Computed values

| Compound | Space group | Functional | Result |
|---|---|---|---|
| YRhIn4 | Cmcm | r2SCAN | real relative permittivity (n² − k²) at 633 nm -2.5; ε2 at 633 nm 24 |
| Cl6 Rb1 Sc1 Sr1 | P-31c, #163 | r2SCAN+rVV10 | basal-plane hole effective mass 25 m₀; hole mass parallel to the c-axis 8.9 m₀ |
| Co1 Se3 Y4 | P2/c, #13 | r2SCAN | conduction-band effective mass 0.88 m₀ |
| Pd1 Ti3 V1 | Ima2, #46 | r2SCAN | net magnetic moment μ 0.02 μB per atom |
| Al1 Fe3 | Immm, #71 | r2SCAN | C44 13.4 GPa; C55 151 GPa; C66 141 GPa |
| Na2 O8 P1 W1 Yb1 | Ibca, #73 | r2SCAN | formation energy -2.66 eV/atom |
| C15H13ClO5 | P-1, #2 | r2SCAN+rVV10 | cell volume per atom 9.6 Å³ per atom |
| K1 Lu1 Se2 | R-3m, #166 | r2SCAN+rVV10 | energy separation ΔE to the next valence band 0.00 eV |
| Al1 Pt1 Rh1 | Pnma, #62 | r2SCAN | C11 338 GPa; C12 163 GPa; C13 153 GPa; C22 338 GPa; C23 194 GPa; C33 345 GPa |
| Rh3 Sr5 | P6_3/mcm, #193 | r2SCAN | ρ × λ (worst axis) 64.2 ×10⁻¹⁶ Ω m² |
| Cu3 La2 Ni2 | C2/m, #12 | r2SCAN | La 5d projected DOS at the Fermi level (states/eV per La atom) 0.55; La 4f projected DOS at the Fermi level (states/eV per La atom) 0.055; Ni 3d projected DOS at the Fermi level (states/eV per Ni atom) 0.32; Cu 3d projected DOS at the Fermi level (states/eV per Cu atom) 0.085 |
| C13H20BrNO4 | P-1, #2 | r2SCAN+rVV10 | formation energy -0.31 eV/atom |
| rock salt YAs | Fm-3m, #225 | r2SCAN | reflectance at 450 nm 35 %; reflectance at 550 nm 35 %; reflectance at 633 nm 37 %; reflectance at 650 nm 38 % |
| K2NiMo2O8 | Cmce | HSE06 | largest sphere-integrated Ni moment magnitude 1.71 μB |
| N1 P2 V5 | Pbam, #55 | r2SCAN | ħω_p (intraband, unscreened) 1.91 eV; minimum unscreened plasma energy over polarizations 1.55 eV; energy of the lowest-lying plasmon 21.29 eV; plasmonic quality factor −ε1/ε2 at 633 nm 0.07; total solar absorptance of an opaque surface 37 %; T_vis of a 10 nm film 17 % |
| Ru1 Sc3 | Cmcm, #63 | r2SCAN | G 29.3 GPa; modulus of elasticity in tension 77.5 GPa; Poisson's ratio 0.32; calculated density 4.66 g/cc; bulk modulus 73.4 GPa; AU 1.4 |